- a-Sc0.7Y0.3O1.5 in contact with 4H-SiC: dielectric-dependent PBE0 (remark: a learned potential made the glass) theoretical band-gap energy of the gate insulator 5.82 eV
- a-Al0.6P0.4O1.9 in contact with GaN: dielectric-dependent PBE0 (remark: a learned potential made the glass) theoretical band-gap energy of the gate insulator 8.62 eV
- a-HfMgO3 in contact with GaN: dielectric-dependent PBE0 (remark: a learned potential made the glass) theoretical band-gap energy of the gate insulator 6.17 eV
- a-MgTiO3 in contact with GaN: dielectric-dependent PBE0 (remark: a learned potential made the glass) theoretical band-gap energy of the gate insulator 5.24 eV
- a-Al0.5Zn0.5O0.76N0.33 in contact with GaN: dielectric-dependent PBE0 (remark: a learned potential made the glass) theoretical band-gap energy of the gate insulator 3.90 eV
- a-Al0.9Si0.1O0.94N0.4 in contact with 4H-SiC: dielectric-dependent PBE0 (remark: a learned potential made the glass) theoretical band-gap energy of the gate insulator 5.61 eV
- a-Al0.5Y0.5O0.91N0.39 in contact with 4H-SiC: dielectric-dependent PBE0 (remark: a learned potential made the glass) theoretical band-gap energy of the gate insulator 4.56 eV
- a-La0.6Al0.4O0.91N0.39 in contact with 4H-SiC: dielectric-dependent PBE0 (remark: a learned potential made the glass) theoretical band-gap energy of the gate insulator 3.86 eV
- amorphous Al1O1.09N0.27 on 4H-SiC: dielectric-dependent PBE0 (remark: a learned potential made the glass) theoretical band-gap energy of the gate insulator 5.93 eV
- a-Ga2O3 in contact with 4H-SiC: dielectric-dependent PBE0 (remark: a learned potential made the glass) theoretical band-gap energy of the gate insulator 4.69 eV